Simulation summary

formula & space group & case & functional & remark & formation energy per atom [eV per atom] \\
\hline
C$_4$H$_{15}$B$_{11}$Br$_6$Sn & P$\bar{1}$, triclinic & - & r2SCAN+D3(BJ) & - & -0.3 \\
PdCo$_2$PtIn$_2$ & P3m1, trigonal & - & DFT-r2SCAN & - & -0.1 \\
CaPdCl$_4$ & I4/mcm, tetragonal & - & MACE-MPA-0 (machine-learned potential) & - & -1.5 \\
CaCdCu$_4$O$_6$ & Pmm2, orthorhombic & - & WC & doubtful: it includes the strain energy of another functional's geometry & -1.1 \\
Ru$_4$Ag$_2$CuNi$_5$ & Cm, monoclinic & ordered, space group Cm, 33% unlike pairs & DFT-HSE06 & doubtful: it includes the strain energy of another functional's geometry & 0.3 \\
Co$_2$Pt$_3$Ni$_3$ & Pm, monoclinic & - & DFT-HSE06 & - & -0.3 \\
Zr$_2$CrMnCo$_2$ & Cmcm, orthorhombic & - & DFT-r2SCAN & doubtful: it relaxed to a cell whose proportions differ from the given one's by over 8% & -0.1 \\
Fe$_3$As & Pm$\bar{3}$m, cubic & - & SOGGA & - & 0.0 \\
MgHf$_2$Pt$_4$Zn & R$\bar{3}$m, rhombohedral & - & rev-vdW-DF2 & doubtful: it includes the strain energy of another functional's geometry & -0.9 \\
Zn$_6$S$_5$Se & P31m, trigonal & - & DFT-r2SCAN & - & -1.0 \\
CdSn$_2$S$_3$ & Cmmm, orthorhombic & - & DFT (LDA) & doubtful: it includes the strain energy of another functional's geometry & -0.7 \\
CoNiAs & P4/nmm, tetragonal & - & TPSS & doubtful: it includes the strain energy of another functional's geometry & -0.2 \\
Rb$_2$CdGeSe$_4$ & I$\bar{4}$, tetragonal & ordered, space group I$\bar{4}$, 33% unlike pairs & DFT-PBEsol & doubtful: it relaxed to a cell whose proportions differ from the given one's by over 8% & -0.7 \\
MgSbTe$_2$I & C2/m, monoclinic & - & DFT (LDA) & doubtful: it includes the strain energy of another functional's geometry & -0.6 \\
V$_4$GaSi & P4/mmm, tetragonal & - & DFT-PBEsol & - & -0.4 \\
Pb3Zn3S2Te4 & P4mm & - & WC & doubtful: it includes the strain energy of another functional's geometry & -0.2 \\
CaIrIn2 & Cmcm & - & DFT-PBEsol & - & -0.5 \\
Na2PtF6 & P-3m1 & - & PET-MAD-S 1.6 (machine-learned potential) & - & -2.3 \\
C$_9$H$_7$As$_3$ & P$\bar{1}$, triclinic & - & r2SCAN+D3(BJ) & doubtful: it includes the strain energy of another functional's geometry & 0.4 \\
Mg$_4$ZrTaFe$_2$Rh$_8$ & I4/mmm, tetragonal & - & DFT (LDA) & doubtful: it includes the strain energy of another functional's geometry & -0.4 \\
TiWMn$_4$ & F$\bar{4}$3m, cubic & - & optB88-vdW & doubtful: it includes the strain energy of another functional's geometry & -0.2 \\
Zn$_2$Pb$_2$AsP$_2$Sb & P1, triclinic & - & DFT-HSE06 & doubtful: it includes the strain energy of another functional's geometry & 0.0 \\
RbSnTe$_2$ & I4/mcm, tetragonal & - & optB86b-vdW & doubtful: it includes the strain energy of another functional's geometry & -0.6 \\
rock-salt GeC & Fm$\bar{3}$m, cubic & - & DFT (LDA) & doubtful: it includes the strain energy of another functional's geometry & 1.3 \\